Simulation summary

compound  symmetry  system  theory  remark  result
Si–O bond cleavage in Si(OSiH3)(OH)2-OSiH3 (a cluster model of SiO2) by HF2⁻ in aqueous solution  -  4 extra explicit H2O, [etchant] = 1 M, associative pathway  ωB97M-V/SMD//B3LYP-D4  this method missed its lab check  ΔG‡ component at 25 °C from the electronic energy in vacuum -118.2 kJ mol⁻¹; implicit solvation term in ΔG‡ (25 °C) 80.4 kJ mol⁻¹; ZPE contribution to ΔG‡ at 25 °C 16.8 kJ mol⁻¹; thermal enthalpy term ΔH‡_therm of the Gibbs energy of activation at 25 °C -6.6 kJ mol⁻¹; entropic component of the activation free energy (−TΔS, 25 °C) 70.2 kJ mol⁻¹
protonolysis reaction MoCl4(g) + H2O2(g) → Mo(OOH)Cl3(g) + HCl(g)  -  -  transition-state theory with Eckart tunneling on CCSD(T)//ωB97X-D3(BJ)  the same calculation in ωB97M-V missed its lab check on rates; its basis overbinds saddles with such heavy atoms, so the barrier is probably too low  log₁₀ of the rate coefficient in cm³ molecule⁻¹ s⁻¹ at 100 °C in the high-pressure limit -14.6; log₁₀ of the rate coefficient in cm³ molecule⁻¹ s⁻¹ at 200 °C in the high-pressure limit -14.5; log₁₀ of the rate coefficient in cm³ molecule⁻¹ s⁻¹ at 300 °C in the high-pressure limit -14.3; log₁₀ of the rate coefficient in cm³ molecule⁻¹ s⁻¹ at 400 °C in the high-pressure limit -14.2
diamond (carbon)  -  Na_i, q = -1, without phonon-carrier scattering  PBEsol (partly with r2SCAN force constants) + T-matrix and Boltzmann transport  the same calculation in r2SCAN missed its lab check on dopants that give free carriers; from a small supercell, whose images affect the defect strongly  lattice thermal conductivity (LTC) with 1 × 10^17 defects/cm^3 at T = 300 K 2290 W/m-K; phonon thermal conductivity at 300 K and a defect density of 1 × 10¹⁸ cm⁻³ 2100 W/m-K; lattice heat conductivity for 1 × 10¹⁹ defects per cubic centimeter at 300 K 1300 W/m-K; lattice thermal conductivity at 300 K for a defect concentration of 1 × 10²⁰ cm⁻³ 481 W/m-K
CuAu-I ordered InGaAs2  -  Sb_Ga, alloy with ordered site occupancies, energetically preferred defect structure taken separately for each charge  DFT-r2SCAN  not checked against measurements  relaxation volume (charge state +2, electron reservoir at the VBM) 19.4 Å³; relaxation volume ΔV_rel of the +2 charge state, Fermi energy at the conduction band edge 50.2 Å³; dE_f/dε_∥ ((001) biaxial strain, tension positive, charge state +2, E_F = E_VBM) -145 meV/%; slope of defect formation energy vs. tensile strain, uniaxial stress loading along tetragonal [100], charge +2, Fermi level at VBM -71 meV/%
α-Al2O3  R-3c  La on Al's site next to interstitial O, charge -2, atom: Al with 6 O at 1.77 to 2.31 Å, 3.9 Å from the defect  PBEsol ΔSCF on r2SCAN geometries  such values missed their lab check, which had only other elements  Al 2p core-level shift relative to the perfect crystal -0.68 eV
m-zirconia  -  Au_Zr, charge -2, spin 1/2, about C1 symmetry, nucleus: Zr with 7 O at 2.07 to 2.30 Å, 3.05 Å from the atom with the most spin  DFT-HSE06  hardly checked against measurements for such a metal; the isotropic part is numerically unsure by about 3 MHz; the isotropic part lacks core polarization  isotropic ⁹¹Zr HFCC 3.50 MHz
In-Ga-Zn oxide (amorphous, 5:1:6 metal atomic ratio)  -  Zn atom (bonded to 4 O at 1.96 to 2.00 Å), quenched sample no. 6, free of defects  HSE06 on r2SCAN geometries  such values missed their lab check; a learned potential made the glass  ⁶⁷Zn quadrupole coupling constant (C_Q) 16.0 MHz
amorphous oxide of In and Zn in the atomic ratio 2:1  -  O atom (neighbours Zn at 1.90 Å (which has 4 O), In at 2.10 Å (5 O), In at 2.15 Å (6 O)), quenched structure 2, no defects, broadening of 1 eV, energy axis shifted so the ZnO peak matches experiment  r2SCAN with a full core hole  such values missed their lab check; a learned potential made the glass  O K-edge XANES onset energy at σ = 0.25 Mb 531.39 eV; center of mass of the O K-edge XAS spectrum between 528 and 548 eV 537.97 eV; 1st peak energy in O K-XANES (of 2 peaks) 533.9 eV; E_peak (O K-edge XAS, 2nd of 2 peaks) 537.7 eV
Si3H8 adsorbed on Si-terminated PtSi(011) (axes b < a < c) precovered with 4.4 PF3 per nm²  -  in-plane cell area 1.58 nm²  optB88-vdW//rev-vdW-DF2  the same calculation in rev-vdW-DF2 missed its lab check on clean surfaces; the layer has a lower arrangement that the search missed; the search may have missed a lower arrangement of the layer  adsorption energy E_ads (negative = bound) -0.73 eV; adsorption energy relative to that on the clean surface (positive = destabilized) -0.14 eV
wurtzite AlN  P63mc  Ge on Al's site next to interstitial H, charge -1, spin 1/2, about Cs symmetry, nucleus: Ge with 1 H at 1.66 Å and 3 N at 2.01 to 2.10 Å, part of the defect and with the most spin  DFT-HSE06  this charge is never the stable one  ⁷³Ge NQCC (eQV_zz/h) 29.9 MHz; quadrupolar asymmetry parameter η_Q 0.65; N↑ − N↓ in the atom's Voronoi cell 0.300 electrons; integrated s spin density inside the atomic PAW sphere 0.259 electrons; spin-up minus spin-down p occupation in the atom's PAW sphere 0.030 electrons; d-orbital spin population in the atom's PAW sphere -0.002 electrons
antipolar orthorhombic (Pbca) Hf0.5Zr0.5O2 with Ti on 12.5% of the cation sites  -  clamped to the polar phase's (111) plane at -2% biaxial strain, in its own lowest orientation, one quasi-random Hf14Zr14Ti4O64 cell  DFT (LDA)  not checked against measurements  pseudocubic short-axis length 4.896 Å; intermediate pseudocubic lattice constant 4.948 Å; longest edge of the pseudocubic cell 5.124 Å
Cu (copper)  Fm-3m, #225  random substitution of copper by niobium, N_defects/N_sites = 2.9/100  DFT-PBEsol  -  Fermi-level DOS per atom 0.35 states/(eV atom)
fifth transition state in the aqueous oxidation of the Ge-Si bond of Ge(OH)3-SiH3 (a cluster model of SiGe) by H2O2 with F⁻  -  3 further explicit waters, etchant at 1 mol/L, its parts already together, multistep oxidation; at this point: Ge-O forms, O-O breaks and H transfer  B3LYP-D4/C-PCM  -  Ge–Si_LG distance (LG: leaving group) 4.776 Å; abs(ν_imag) 460 1/cm; Ge-O distance (forming bond) 2.313 Å; entering group–reaction centre–leaving group angle 15 degrees
amorphous HfO2 with 6.7 OH per nm², then modified (added HCl: 5.0 per nm²)  -  recoil ejection of HfCl3 from the surface, outward-normal kick to the whole HfCl3 group incl. shared ligands, 4 Hf-O and 1 Cl-Hf bonds to the surface, Hf 1.85 Å below the highest atom, 1.19 nm² cell, 0 K  DFT-r2SCAN  a learned potential made the glass  mean d_Hf-O to the surface prior to the kick 2.13 Å; Cl–Hf bond length to the surface before the recoil 2.66 Å; average length of the Hf-Cl bonds within the group before the kick 2.57 Å; net charge of the group from Bader analysis before the impulse 0.48 e; pre-recoil Bader charge Q_B of the Hf that receives the kick 2.56 e; mean Bader charge on the bonded Hf neighbors before the kick 2.59 e
the reaction MoF6* → MoF5* + F* on Si-terminated Mo3Si(110) precovered with 7.4 Cl per nm²  -  1.35 nm² cell  harmonic transition-state theory on r2SCAN+rVV10//rev-vdW-DF2  the same calculation in rev-vdW-DF2 missed its lab check on clean surfaces' barriers; the layer rearranges into a higher form than its reference, and a lower one may exist; any barrier to entering the layer is left out; may be too fast, as any rise to the separated fragments isn't counted  common logarithm of the reaction probability per surface collision from the gas phase at 300 °C, layer blocking not included 0.0
Ga interstitial at the a-SiO2/a-InGaZnO4 interface, structural model 2  -  7.0 Å into the amorphous InGaZnO4 from interface 2, bonded to 4 O at charge +3  HISS  one site in one model; shallow levels aren't counted; includes a wider rearrangement of the stack; the defect moves or rebonds away from this site  charge state stable throughout the band gap of amorphous InGaZnO4 3 e
protonolysis reaction Ti(CH3)Cl3(g) + N2H4(g) → Ti(NH2NH)(CH3)Cl2(g) + HCl(g)  -  -  ωB97M-V//ωB97X-D3(BJ)  -  Eckart transmission coefficient for the highest-energy transition state at 100 °C 1; Eckart transmission coefficient for the highest-energy transition state at 200 °C 1; Eckart transmission coefficient for the highest-energy transition state at 300 °C 1; Eckart transmission coefficient for the highest-energy transition state at 400 °C 1
In-Ga-Zn oxide (amorphous, 1:3:6 metal atomic ratio)  -  H atom (neighbours Zn at 1.66 Å (which has 3 O), Zn at 1.67 Å (3 O); nearest O at 2.82 and 2.94 Å) at an O vacancy holding two H (charge 0; as two H on metals; the missing O was bonded to 4 Zn; nearest metals Zn at 1.8 Å, Zn at 2.1 Å, Zn at 2.4 Å, Zn at 2.8 Å and Ga at 3.4 Å)  DFT-r2SCAN  such values missed their lab check, which had only other elements; a learned potential made the glass  ²H C_Q 0.064 MHz; η_Q 0.46
F/Si(110) at a coverage of one F on every top-layer Si atom  -  etch step (*Si)SiF3 + H2O(g) → *SiH + SiF3(OH)(g) (H2O breaking the last Si-Si back bond; once the site has reacted with 2 F2), simulation cell of 1.25 nm²  HSE06-D3(BJ)//r2SCAN+rVV10 with a CCSD(T) cluster correction  not checked against measurements  adsorption energy E_ads before reaction (negative = exothermic) -0.21 eV
W-N scission by HCl at an oxidized W nitride surface (aqueous, cluster model WO2(OH)-NHWO2OH)  -  3 extra explicit H2O, [preassociated etchant] = 1 M, via initial coordination of the entering group to the metal  r2SCAN-D4/SMD//B3LYP-D4  this method missed its lab check; the change with temperature is unreliable; the metal has fewer neighbors than in many solids, so may react far more easily than its film; the metal may hold too few waters; ωB97M-V's barriers on metals are below measured ones; forms with a further bridge, which can be much lower, were left out  log10 k (Eyring, per bond, k in s⁻¹, 80 °C, 1 M preassociated etchant) 9.8
interstitial O near the interface of amorphous Al2O3 on amorphous InGa3Zn2O8  -  4.4 Å into the amorphous InGa3Zn2O8 from interface 1, bonded to 1 In + 2 O at charge +2, bonded to 1 Ga + 1 In + 1 Zn at charge -2  HISS  one site in one model; its depth differs with its charge; the same calculation in HSE06 missed its lab check  (+2/+1) charge transition level above the VBM of amorphous InGa3Zn2O8 1.42 eV; (+1/0) charge transition level above the VBM of amorphous InGa3Zn2O8 1.68 eV
pristine Rh(111)  -  surface Rh atom (bonded to 9 Rh, and to I of the adsorbate; 0.1 Å above the adsorbate-free surface's top heavy atom; one of 3 alike) beside intact adsorbed HI, surface coverage 1.01 nm⁻²  r2SCAN+rVV10  at best metastable, as a reacted form is lower  shortest Rh-Rh bond distance 2.65 Å; max. Rh-Rh bond distance 2.76 Å; Rh(surface)-I(adsorbate) bond distance 2.63 Å
reaction H2O2* → 2 OH* on Ir(111) precovered with 1.9 hfac per nm²  -  1.61 nm² cell, hfac: hexafluoroacetylacetonate  rev-vdW-DF2  the saddle has no imaginary mode on a rigid slab; the saddle is mainly another motion than the bond's breaking  transition-state O–O bond length for the bond being broken 1.50 Å; net QTAIM charge on the adsorbate in the transition state 0.14 e; ZPE correction to E_a,fwd -0.01 eV
rearranged form of fluorinated β-Ga2O3(010), with terminal F and bridging F  -  recoil ejection of O from the surface, kick 50° from the outward normal at a random open azimuth to the O atom, which has 3 O-Ga bonds to the surface and lies 1.75 Å below the highest atom, 1.37 nm² cell at 0 K, one trajectory after a recoil of 12.45 eV  r2SCAN molecular dynamics  -  outward normal displacement of O at t = 6.87 fs 0.53 Å; outward normal displacement of O at t = 14.79 fs 1.03 Å; outward normal displacement of O at t = 25.26 fs 1.56 Å; outward normal displacement of O at t = 36.03 fs 2.04 Å; outward normal displacement of O at t = 48.69 fs 2.52 Å; outward normal displacement of O at t = 66.17 fs 3.06 Å
solution-phase reaction CH3C(O)OOH + SiH2(NH2)(SiH3) → CH3COOH + SiH2(NH2)(OSiH3) (solvent: water)  -  undissociated species, c = 1 mol/L, pure H2O as implicit solvent only  DLPNO-CCSD(T)/CBS//B3LYP-D4 plus ωB97M-V/SMD solvation  checked against only a few measurements  Gibbs free energy of reaction at 25 °C -544.4 kJ mol⁻¹
α-cristobalite SiO2(101) surface with 4.9 single silanol groups per nm²  -  band of the O-H stretch of OH bonded to C and Hf (one mode per cell) at the reacting site after the step O-HfCl3* + glycol → O-HfCl2(OCH2CH2OH)* + HCl (earlier: HfCl4 binds at O-H and loses Cl as HCl), in-plane cell area of 1.6 nm²  DFT-PBEsol  not checked against measurements; another conformer than in r2SCAN+rVV10; the product may have lower forms; rough, from few k-points  total in-plane IR intensity per cell (both components added) 40 km/mol
the gas-phase insertion WH2Cp2 + SiF2 → WH(SiHF2)Cp2  -  -  r2SCAN-D4//ωB97X-D3(BJ)  the same calculation in ωB97M-V missed its lab check on transition metals' reaction enthalpies  H(products) − H(reactants) at 298 K -202.5 kJ mol⁻¹
adsorbed CH2CCHCCH2 on the Al/Cu-terminated (001) facet of the η2 phase of CuAl (lattice parameters a > c > b)  -  -  optB88-vdW//rev-vdW-DF2  the same calculation in rev-vdW-DF2 missed its lab check  E_f (vs. CH4(g), H2(g)) 5.27 eV
TiAl (titanium aluminide)  P4/mmm, #123  free-standing (110) nanofilm (thickness 1.83 nm), four-atom-cell Miller indices, 13-layer film, Al termination top and bottom, 300 K, current direction [1-10], atomic-sphere projected  DFT-r2SCAN  magnetic here, unlike the bulk, perhaps spuriously; functionals differ widely on its moments  fraction of the ballistic conductance carried by layer 7 from the top (Al) 0.9 %; fraction of the ballistic conductance carried by layer 8 from the top (Ti) 16.6 %; fraction of the ballistic conductance carried by layer 9 from the top (Al) 0.9 %; fraction of the ballistic conductance carried by layer 10 from the top (Ti) 12.9 %; fraction of the ballistic conductance carried by layer 11 from the top (Al) 0.8 %; fraction of the ballistic conductance carried by layer 12 from the top (Ti) 16.7 %
Si on C's site near the interface of nitrided SiO2 on the polar faces of 4H-SiC  -  0.7 Å into the 4H-SiC from interface 1, the Si face, (0001), of 4H-SiC against nitrided SiO2, at a site bonded to 4 Si, Fermi level at the VBM of 4H-SiC, against Si and graphite  DFT-r2SCAN  one site in one model; includes a wider rearrangement of the stack; not checked against measurements  formation energy (q = +2) 2.43 eV; formation energy (q = +1) 2.02 eV; formation energy (q = 0) 3.02 eV
a free-standing (110) film of 6 cation layers cut from tetragonal (P42/nmc) Hf0.5Zr0.5O2  -  indexed on a 3.6 × 3.6 × 5.2 Å cell, Hf and Zr in alternate planes, with 1 × (3 O replaced by 2 N) on each face per 26 Å² cell  PBEsol on r2SCAN+rVV10 geometries  not checked against measurements; it may have no barrier to the lower form; only metastable  specific surface energy (mean of both faces, relative to the crystal and free NH3 and H2O at 0 K) 4.6 J m⁻²; size of the vacuum-level shift from one face to the other 1.54 eV
polar orthorhombic (Pca21) ZrO2 with Ti on 12.5% of the cation sites  -  (111) film at 0% biaxial strain, one quasi-random Zr28Ti4O64 cell, uniform polarization reversal through the tetragonal structure  DFT-PBEsol  not checked against measurements  ferroelectric switching energy barrier 37.4 meV per formula unit; ΔE between final and initial polarization states, E_final − E_initial, with dopants kept on their original sites 3.2 meV per formula unit; c-axis spontaneous polarization, half the polarization change on switching 53.5 μC cm⁻²